Computed values

Task: estimate the r²SCAN result for TiNi12Ge3 (P4/mmm).
Answer: Ge 4p orbital occupancy per atom 3.1 and mean energy of the filled germanium 4p states measured from the Fermi level -4.96 eV

Task: estimate the r²SCAN+rVV10 result for RhAuBi4 (P4/mmm, No. 123).
Answer: real part of the dielectric constant at a wavelength of 633 nm -4.8 and imaginary permittivity ε″ at 633 nm 26

Task: estimate the r²SCAN+rVV10 result for Sn2H3CPO3Cl2 (P-1).
Answer: m_h* (10° from b*) 1.0 m₀, hole mass m_h at 12 degrees from [10−1] 4.0 m₀ and effective mass of holes at 29° to the a-axis 7.3 m₀

Task: estimate the r²SCAN result for La2SiN3 (Cmce, No. 64).
Answer: mean net atomic charge of La from Bader analysis 1.69 e, mean net atomic charge of Si from Bader analysis 3.12 e and mean net atomic charge of N from Bader analysis -2.17 e

Task: estimate the r²SCAN result for Sr4Ag3Ge (Pmm2).
Answer: mean atoms-in-molecules (AIM) basin volume for Sr 23.2 Å³, mean atoms-in-molecules (AIM) basin volume for Ag 39.1 Å³ and mean atoms-in-molecules (AIM) basin volume for Ge 39.5 Å³

Task: estimate the r²SCAN+SOC result for PaOSBr (R3m, No. 160).
Answer: spin splitting of the valence band 0.00 meV and conduction-band spin splitting 200 meV

Q: What does r²SCAN give for La2Pd3ZnSi4 (P-4m2) (remark: metallic, and in good metals electrons carry most of the heat)?
A: The bulk/shear modulus ratio is 2.09, the longitudinal sound velocity is 5.31 km s⁻¹, the shear sound velocity is 2.87 km s⁻¹, the v_m is 3.21 km s⁻¹, the Debye temperature (Θ_D) is 362 K and the amorphous limit of the lattice thermal conductivity is 0.88 W m-1 K-1.

Task: estimate the r²SCAN result for RbAuF6 (R-3, No. 148).
Answer: rubidium electric field gradient (V_zz) 0.99 ×10²¹ V/m², EFG asymmetry parameter η at the Rb site 0.00, Rb NQCC (absolute value) 3.21 MHz, highest Rb NQR frequency 1.60 MHz, fluorine electric field gradient (V_zz) 29.0 ×10²¹ V/m² and EFG asymmetry parameter η at the F site 0.05